AlSb(110)/ScAuSn(110) stack; r²SCAN+rVV10; separation work 1.94 J/m2; minimum interfacial distance 2.71 Å; dipole-induced potential shift at the interface -0.11 eV
Cu3Sn(001)/RbDyO2(10-11); r²SCAN+rVV10 with HSE06 band edges (remark: this method failed a lab check: a barrier's change between two metals on one substrate; 4f levels left out); n-SBH 1.97 eV; p-SBH 3.07 eV
YScO3(110)/PbO(100) stack; r²SCAN+rVV10; separation work 0.47 J/m2; minimum interfacial distance 2.49 Å; dipole-induced potential shift at the interface -0.08 eV
Fm-3m PbSe(111) on R-3 Zn2SiO4(21-31); r²SCAN+rVV10; separation work 0.91 J/m2; minimum interfacial distance 2.28 Å; dipole-induced potential shift at the interface -0.90 eV
BaZrO3(100) on a MoO3(100) substrate; r²SCAN+rVV10 with HSE06 band edges; valence band discontinuity ΔEv (positive if higher in BaZrO3) 1.97 eV; conduction band discontinuity ΔEc (positive if higher in BaZrO3) 3.44 eV
Sc5Si3/GaN(000-1) contact; r²SCAN with HSE06 band edges (remark: this method failed its lab check); n-SBH 0.93 eV; p-SBH 2.22 eV
CeO2(111) on a Sr2NI(0001) substrate; r²SCAN+rVV10 with HSE06 band edges; valence band discontinuity ΔEv (positive if higher in CeO2) -0.61 eV; conduction band discontinuity ΔEc (positive if higher in CeO2) 0.06 eV
Cr(110) in contact with Ca-terminated orthorhombic perovskite-type CaZrO3(010); r²SCAN+rVV10; equilibrium interface separation deq 2.31 Å
SrTiO3(100) on an As2Te3(100) substrate; r²SCAN+rVV10 with HSE06 band edges; valence band discontinuity ΔEv (positive if higher in SrTiO3) -1.73 eV; conduction band discontinuity ΔEc (positive if higher in SrTiO3) 0.94 eV
PdSi(111)/GaSb(110); r²SCAN+rVV10 with HSE06 band edges (remark: this method failed a lab check: a barrier's change between two metals on one substrate); n-SBH 0.58 eV; p-SBH 0.03 eV
Pb(001) on BaWO4(101) (scheelite structure); r²SCAN+rVV10 (remark: this method failed a lab check: a work of adhesion's change between two substrates); ideal work of separation (W_sep) 0.30 J/m2; work of adhesion (capped at twice the metal surface energy) 0.30 J/m2; Young–Dupré contact angle 111 degrees
I-42d CuInTe2(103) on I-42d AgInSe2(103); r²SCAN+rVV10 (remark: not checked against measurements); valence band discontinuity ΔEv (positive if higher in CuInTe2) 0.70 eV; conduction band discontinuity ΔEc (positive if higher in CuInTe2) 0.65 eV
tetragonal HfO2(001)/Cu(100) stack; r²SCAN+rVV10 (remark: this method missed its lab check); bulk-crystal DC dielectric constant of the film material in the thickness direction 16.9; bulk ε∞,zz of the film material (z along the film normal) 4.48
F-43m GaN(111)B on F-43m BP(111)A, fit 4; r²SCAN+rVV10 with HSE06 band edges (remark: not checked against measurements); valence band discontinuity ΔEv (positive if higher in GaN) -1.93 eV; conduction band discontinuity ΔEc (positive if higher in GaN) -0.88 eV
BaH2(001)/trigonal La2O3(0001) stack; r²SCAN+rVV10; separation work 0.94 J/m2; minimum interfacial distance 2.56 Å; dipole-induced potential shift at the interface -1.09 eV
AuGa/AlGaN2(10-10) contact; r²SCAN with HSE06 band edges (remark: this method failed its lab check); n-SBH 1.72 eV; p-SBH 2.47 eV
P63/mmc TlInS2(0001) on Immm Sr2PdO3(101); r²SCAN+rVV10; separation work 0.93 J/m2; minimum interfacial distance 2.61 Å; dipole-induced potential shift at the interface 1.91 eV
NiAs(10-10)/InGaAs2(100) [zincblende (110)] stack; r²SCAN+rVV10 (remark: this method failed a lab check: work of separation); separation work 0.90 J/m2
Cr(110) on LiF(001) (rock salt structure); r²SCAN+rVV10 (remark: this method failed a lab check: a work of adhesion's change between two substrates); ideal work of separation (W_sep) 0.34 J/m2; work of adhesion (capped at twice the metal surface energy) 0.34 J/m2; Young–Dupré contact angle 153 degrees
In0.1875Ga0.8125As0.375P0.625/GaAs heterojunction grown on GaAs(001); HSE06 + spin-orbit coupling; conduction band discontinuity ΔEc (positive if higher in GaAs) -0.165 eV; valence band discontinuity ΔEv (positive if higher in In0.1875Ga0.8125As0.375P0.625) -0.220 eV; theoretical energy gap of In0.1875Ga0.8125As0.375P0.625 1.689 eV; theoretical energy gap of GaAs 1.304 eV
Mg(0001) in contact with B-type pentoxide-type Nb2O5(111); r²SCAN+rVV10; equilibrium interface separation deq 1.04 Å
SnTe(110) on a CdTe(110) substrate; r²SCAN+rVV10 (remark: this method missed its lab check); valence band discontinuity ΔEv (positive if higher in SnTe) 0.71 eV; conduction band discontinuity ΔEc (positive if higher in SnTe) -0.07 eV
I4/mmm Mn2Au(001) on I-42d AgGaTe2(101); r²SCAN+rVV10 (remark: this method failed a lab check: work of separation); separation work 1.82 J/m2
Ir(111) in contact with Ti-terminated tetragonal perovskite-type PbTiO3(100); r²SCAN+rVV10; equilibrium interface separation deq 2.10 Å